First-principles data

B5 N4 P1 (I-4), uniaxial strain ∥ [001]: +2.4%; GFN1-xTB (tight binding); V/N: 7 Å3/atom
Hf2 Sb1 W1 (P4/mmm); PET-OMat-S (machine-learned potential); V/N: 20 Å3/atom
ordered Sc<sub>0.25</sub>Ga<sub>0.25</sub>Al<sub>0.5</sub>N (Cmmm), uniaxial strain ∥ [100]: +1.2%; DFT (r2SCAN); V/N: 9 Å3/atom
Rb3KI4 (Cmmm); PET-MAD-S 1.6 (machine-learned potential); V/N: 49 Å3/atom
Zr2Sn2PtS10 (P-3m1), at 1 GPa; PET-OMat-S+D3(BJ) (machine-learned potential); V/N: 21 Å3/atom
ordered Mg<sub>0.75</sub>Hg<sub>0.25</sub>Te (P-43m), under 6 GPa; hybrid DFT (HSE06); V/N: 30 Å3/atom
Pt1 Si1 Zn1 (F-43m); DFT-PBEsol; V/N: 16 Å3/atom
As1 Au1 Cu1 O4 (I-4); DFT-PBEsol; V/N: 13 Å3/atom
Hf1 Nb1 S6 Sn1 (R3); vdW-DF2; V/N: 25 Å3/atom
Au2 Bi1 In2 Sb1 (P-4m2), biaxially strained by +2% in the (001) plane; DFT (r2SCAN); V/N: 26 Å3/atom
Ga1 Nb1 (P2<sub>1</sub>/m); r2SCAN+SOC; V/N: 16 Å3/atom
Mo2 Nb3 Pd1 (P4/mmm); DFT (r2SCAN); V/N: 17 Å3/atom
B2 RhAl (Pm-3m); PET-OMat-S (machine-learned potential); V/N: 14 Å3/atom
Mg2CaBN3 (P63/mmc), -0.5% biaxial strain in the (0001) plane; optB88-vdW; V/N: 15 Å3/atom
P2 S1 Se2 (C2/m); rVV10; V/N: 23 Å3/atom
MgSc2GeO6 (P-3m1), -1.6% biaxial strain in the (0001) plane; DFT-PBEsol; V/N: 12 Å3/atom
Ag1 Bi1 Zn1 (C2/m); DFT (r2SCAN); V/N: 23 Å3/atom
Cl2 Fr1 I1 (R-3m); PET-MAD-S 1.6 (machine-learned potential); V/N: 35 Å3/atom
MgIr2Sn2 (P-3m1), +1.5% biaxial strain in the (11-20) plane; PET-OMat-S (machine-learned potential); V/N: 20 Å3/atom
Al1 Ca1 Ga1 La1 Si2 (C2/m); vdW-DF3-opt2; V/N: 22 Å3/atom
ordered GaP<sub>0.5</sub>Sb<sub>0.5</sub> (R3m); DFT (r2SCAN); V/N: 24 Å3/atom
Ni2CuAuSn8 (I4/mmm); hybrid DFT (HSE06); V/N: 22 Å3/atom
Mo1 V4 Zr1 (F-43m); mBEEF; V/N: 15 Å3/atom
ordered Sn<sub>0.375</sub>Ge<sub>0.25</sub>Si<sub>0.375</sub> (P3m1), under 1 GPa; HISS; V/N: 25 Å3/atom